compound	symmetry	system	theory	remark	result
wurtzite ZnO	P63mc	As on Zn's site, in its lowest form at each charge	DD-r2SCAN	not checked against measurements	lowest diagonal component of the elastic dipole tensor in its principal axes, for charge state +3 and a Fermi level at the valence band edge (positive if it swells the crystal) 11.5 eV; middle principal elastic dipole moment at charge +3, Fermi level at VBM (sign convention: positive expands the crystal) 15.3 eV; largest principal value of the elastic dipole tensor in charge state +3 with the Fermi level at the VBM (positive for lattice expansion) 15.3 eV
β-silicon nitride	-	Rh at an interstitial site, in its lowest form at each charge	DFT (r2SCAN)	the supercell may bias an open shell's anisotropy; not checked against measurements	P<sub>min</sub> (q = 0), lowest principal value of the elastic dipole tensor P<sub>ij</sub> (P > 0 for expansion) 1.4 eV; intermediate eigenvalue of the elastic dipole tensor in charge state 0 (positive for lattice expansion) 6.9 eV; highest principal component of the elastic dipole tensor, P<sub>max</sub> (charge state 0, positive for expansion of the host) 7.7 eV
2H-aluminum nitride	-	Cr-for-Al substitution, in its lowest form at each charge	hybrid DFT (HSE06)	not checked against measurements	P<sub>min</sub> (q = 0), lowest principal value of the elastic dipole tensor P<sub>ij</sub> (P > 0 for expansion) 0.7 eV; intermediate eigenvalue of the elastic dipole tensor in charge state 0 (positive for lattice expansion) 3.3 eV; highest principal component of the elastic dipole tensor, P<sub>max</sub> (charge state 0, positive for expansion of the host) 7.6 eV
wurtzite GaN	P63mc	Al on Ga's site next to interstitial H, in its lowest form at each charge	DD-r2SCAN	not checked against measurements	lowest diagonal component of the elastic dipole tensor in its principal axes, for charge state +1 and a Fermi level at the valence band edge (positive if it swells the crystal) 5.8 eV; middle principal elastic dipole moment at charge +1, Fermi level at VBM (sign convention: positive expands the crystal) 5.9 eV; largest principal value of the elastic dipole tensor in charge state +1 with the Fermi level at the VBM (positive for lattice expansion) 7.4 eV